Relaxed structures from a DFT study of the recoil ejection of AlBr2 from the surface of initially bare Al(111), then modified (added Br: 7.3 per nm²)

They can include metastable forms, forms that only their symmetry keeps from distorting, and reference structures, such as a clean host or a free molecule. Many lattices were held, and may come from another functional. Learned potentials proposed many of the starting structures, and made any amorphous part.

A slab (60 Al and 6 Br atoms), relaxed in r2SCAN with the first 24 atoms held:
66
Lattice="9.7696 0 0 -4.8848 8.4608 0 0 0 28.8" pbc="T T F"
Al 3.256 0 2
Al 8.141 0 2
Al 0.814 1.41 2
Al 5.699 1.41 2
Al -1.628 2.82 2
Al 3.256 2.82 2
Al 0.814 4.23 2
Al 5.699 4.23 2
Al -1.628 5.641 2
Al 3.256 5.641 2
Al -4.071 7.051 2
Al 0.814 7.051 2
Al 1.628 0 4.303
Al 6.513 0 4.303
Al -0.814 1.41 4.303
Al 4.071 1.41 4.303
Al 1.628 2.82 4.303
Al 6.513 2.82 4.303
Al -0.814 4.23 4.303
Al 4.071 4.23 4.303
Al -3.256 5.641 4.303
Al 1.628 5.641 4.303
Al -0.814 7.051 4.303
Al 4.071 7.051 4.303
Al 2.436 1.396 6.705
Al 7.307 1.39 6.68
Al 0.004 2.787 6.657
Al 4.875 2.8 6.665
Al 2.444 4.202 6.685
Al 7.322 4.224 6.675
Al -0.015 5.642 6.672
Al 4.89 5.634 6.656
Al 2.412 7.033 6.652
Al -2.446 7.056 6.711
Al -4.877 8.446 6.674
Al -0.018 8.451 6.687
Al 8.137 2.79 9.013
Al 0.804 4.232 8.993
Al 5.689 4.202 8.971
Al -1.638 5.635 9.007
Al 3.265 5.644 8.988
Al 5.669 7.05 9.043
Al 3.28 8.453 9.034
Al 0.836 1.411 9.147
Al 5.656 1.387 9.08
Al 3.257 2.781 9.093
Al 0.786 7.089 9.099
Al 3.246 0.002 9.167
Al 6.505 2.854 11.294
Al -0.798 4.235 11.325
Al 4.095 4.273 11.287
Al 1.661 5.634 11.287
Al 6.515 5.627 11.331
Al 6.579 0.058 11.365
Al 1.628 2.936 11.389
Al -0.853 6.958 11.429
Al -3.305 8.392 11.431
Al 8.934 1.443 11.528
Al 4.069 7.078 11.568
Br 2.28 1.549 13.31
Br 0.311 8.094 13.397
Br 4.051 6.6 14.236
Br 8.455 1.882 14.263
Al 8.801 0.028 15.703
Br 1.032 0.228 16.729
Br 2.069 8.23 16.972

A slab (60 Al and 6 Br atoms), relaxed in PBEsol with the first 24 atoms held:
66
Lattice="9.7696 0 0 -4.8848 8.4608 0 0 0 29" pbc="T T F"
Al 3.256 0 2
Al 8.141 0 2
Al 0.814 1.41 2
Al 5.699 1.41 2
Al -1.628 2.82 2
Al 3.256 2.82 2
Al 0.814 4.23 2
Al 5.699 4.23 2
Al -1.628 5.641 2
Al 3.256 5.641 2
Al -4.071 7.051 2
Al 0.814 7.051 2
Al 1.628 0 4.303
Al 6.513 0 4.303
Al -0.814 1.41 4.303
Al 4.071 1.41 4.303
Al 1.628 2.82 4.303
Al 6.513 2.82 4.303
Al -0.814 4.23 4.303
Al 4.071 4.23 4.303
Al -3.256 5.641 4.303
Al 1.628 5.641 4.303
Al -0.814 7.051 4.303
Al 4.071 7.051 4.303
Al 2.436 1.403 6.737
Al 7.306 1.396 6.711
Al 0 2.789 6.691
Al 4.877 2.805 6.696
Al 2.446 4.206 6.725
Al 7.32 4.225 6.717
Al -0.019 5.641 6.703
Al 4.891 5.632 6.69
Al 2.412 7.029 6.684
Al -2.444 7.059 6.739
Al 4.894 8.443 6.699
Al -0.016 8.454 6.717
Al 5.685 4.2 9.044
Al 5.657 1.393 9.145
Al 8.134 2.788 9.085
Al 0.805 4.24 9.051
Al -1.638 5.642 9.061
Al 3.265 5.641 9.063
Al 5.677 7.059 9.091
Al 3.282 8.459 9.076
Al 3.252 0.013 9.229
Al 0.835 1.413 9.2
Al 3.259 2.788 9.168
Al 0.789 7.086 9.153
Al 6.583 0.059 11.426
Al 6.487 2.843 11.393
Al -0.809 4.235 11.408
Al 4.091 4.246 11.395
Al 1.651 5.641 11.385
Al 6.51 5.63 11.392
Al 1.624 2.927 11.46
Al -0.853 6.969 11.492
Al -3.291 8.4 11.497
Al -0.826 1.442 11.632
Al 4.07 7.071 11.619
Br 2.301 1.533 13.385
Br 0.322 8.095 13.469
Br 4.071 6.58 14.243
Br 8.455 1.875 14.276
Al 8.811 0.008 15.721
Br 1.034 0.231 16.761
Br 2.064 8.222 16.975

A slab (60 Al and 6 Br atoms), relaxed in RPBE with the first 24 atoms held:
66
Lattice="9.7696 0 0 -4.8848 8.4608 0 0 0 29" pbc="T T F"
Al 3.256 0 2
Al 8.141 0 2
Al 0.814 1.41 2
Al 5.699 1.41 2
Al -1.628 2.82 2
Al 3.256 2.82 2
Al 0.814 4.23 2
Al 5.699 4.23 2
Al -1.628 5.641 2
Al 3.256 5.641 2
Al -4.071 7.051 2
Al 0.814 7.051 2
Al 1.628 0 4.303
Al 6.513 0 4.303
Al -0.814 1.41 4.303
Al 4.071 1.41 4.303
Al 1.628 2.82 4.303
Al 6.513 2.82 4.303
Al -0.814 4.23 4.303
Al 4.071 4.23 4.303
Al -3.256 5.641 4.303
Al 1.628 5.641 4.303
Al -0.814 7.051 4.303
Al 4.071 7.051 4.303
Al -0.002 2.796 6.737
Al 4.882 2.809 6.744
Al -0.013 5.64 6.749
Al 4.894 5.642 6.733
Al 2.422 7.039 6.74
Al 2.435 1.403 6.792
Al 7.312 1.398 6.781
Al 2.449 4.21 6.768
Al 7.326 4.226 6.752
Al -2.446 7.059 6.795
Al -0.013 8.456 6.764
Al 4.889 8.451 6.766
Al 0.808 4.235 9.146
Al 5.689 4.21 9.126
Al 3.269 5.652 9.15
Al 8.171 0.004 9.232
Al 5.664 1.392 9.247
Al 8.135 2.796 9.184
Al -1.631 5.648 9.153
Al 5.673 7.071 9.214
Al 3.251 0.012 9.348
Al 0.831 1.416 9.334
Al 3.26 2.792 9.254
Al 0.793 7.093 9.259
Al 6.484 2.843 11.519
Al -0.801 4.233 11.53
Al 4.1 4.274 11.495
Al 6.508 5.642 11.511
Al 1.673 5.655 11.5
Al 6.563 0.056 11.62
Al 1.643 2.926 11.618
Al -0.857 6.971 11.65
Al -3.29 8.43 11.67
Al -0.831 1.459 11.864
Al 4.074 7.085 11.901
Br 2.345 1.656 13.609
Br 0.279 7.973 13.709
Br 4.13 6.589 14.596
Br 8.433 1.899 14.679
Al 8.816 0.026 16.143
Br 1.037 0.227 17.246
Br 2.077 8.166 17.438
